First-principles data

Cs2BaSnO4 (space group I-4)
functional: r2SCAN+rVV10
Cs 5p orbital occupancy per atom: 5.9
centre of gravity of the occupied Cs 5p states with respect to the top of the valence band: -7.23 eV
Ba 5p orbital occupancy per atom: 5.9
centre of gravity of the occupied Ba 5p states with respect to the top of the valence band: -10.30 eV
Sn 5s orbital occupancy per atom: 0.7
centre of gravity of the occupied Sn 5s states with respect to the top of the valence band: -4.76 eV

Ti5Al (space group P-62m)
functional: r2SCAN meta-GGA
bulk modulus K: 120 GPa

BiCu3Ni4O12 (space group Im-3)
functional: HSE06 hybrid DFT
theoretical bandgap: 0.00 eV

Ni2CrSe3 (space group P2_1/m)
functional: r2SCAN+rVV10
Ni–Se nearest-neighbor distance: 2.31 angstrom
Cr–Se nearest-neighbor distance: 2.42 angstrom